Calculated properties

* rock-salt PbSe in Fm3̄m, No. 225: GW (G0W0@LDA) computed E_gap 0.5 eV; vs lab value: band gap 0.27 eV (cubic, 300 K)